{"formula": "FeMn2As", "sg": "Pmmm", "xc": "DFT-r2SCAN", "theoretical density [g/cm³]": 7.33, "energy relative to competing phases [meV per atom]": 121, "crystal binding energy relative to isolated atoms [eV per atom]": 3.65, "D(E_F) [per eV per atom]": 0.34}
{"formula": "GeSb2Se6", "sg": "P21/m", "xc": "r2SCAN+rVV10", "theoretical density [g/cm³]": 5.42, "energy relative to competing phases [meV per atom]": 52, "crystal binding energy relative to isolated atoms [eV per atom]": 3.08}
{"formula": "In3P2", "sg": "P-4m2", "xc": "r2SCAN+rVV10", "theoretical density [g/cm³]": 5.26, "energy relative to competing phases [meV per atom]": 19, "crystal binding energy relative to isolated atoms [eV per atom]": 3.27, "D(E_F) [per eV per atom]": 0.11}
{"formula": "PtNiGeO5", "sg": "Pnnm", "xc": "r2SCAN+U", "theoretical density [g/cm³]": 6.49, "energy relative to competing phases [meV per atom]": 120}
{"formula": "RuZrCu2O6", "sg": "Pmn21", "xc": "DFT-r2SCAN", "theoretical density [g/cm³]": 6.33, "energy relative to competing phases [meV per atom]": 78, "crystal binding energy relative to isolated atoms [eV per atom]": 5.39}
{"formula": "NbLaF7", "sg": "P-1", "xc": "r2SCAN+rVV10", "theoretical density [g/cm³]": 4.90, "energy relative to competing phases [meV per atom]": 39, "crystal binding energy relative to isolated atoms [eV per atom]": 5.72}
{"formula": "LaMn3AlN4", "sg": "P21/c", "xc": "DFT-r2SCAN", "theoretical density [g/cm³]": 5.57, "energy relative to competing phases [meV per atom]": 164, "crystal binding energy relative to isolated atoms [eV per atom]": 4.91}
{"formula": "pseudowollastonite-type BaGeO3", "xc": "DFT-r2SCAN", "theoretical density [g/cm³]": 4.68, "energy relative to competing phases [meV per atom]": -32, "crystal binding energy relative to isolated atoms [eV per atom]": 5.39, "observed": "BaGeO3 (hexagonal): density = 4.73 g/cm³"}
{"formula": "LaSc3O6", "sg": "Pc", "xc": "DFT-r2SCAN", "theoretical density [g/cm³]": 4.90, "energy relative to competing phases [meV per atom]": 55, "crystal binding energy relative to isolated atoms [eV per atom]": 7.10}
{"formula": "W2GeSi3", "sg": "Pmma", "xc": "DFT-r2SCAN", "theoretical density [g/cm³]": 10.50, "energy relative to competing phases [meV per atom]": 51, "crystal binding energy relative to isolated atoms [eV per atom]": 5.82, "D(E_F) [per eV per atom]": 0.07}
{"formula": "CdSb4Se4", "sg": "P-3m1", "xc": "r2SCAN+D4", "theoretical density [g/cm³]": 6.03, "D(E_F) [per eV per atom]": 0.01}
{"formula": "GaBeYO4", "sg": "P21/m", "case": "ISPIN = 1", "xc": "DFT-r2SCAN", "theoretical density [g/cm³]": 5.32, "crystal binding energy relative to isolated atoms [eV per atom]": 6.02}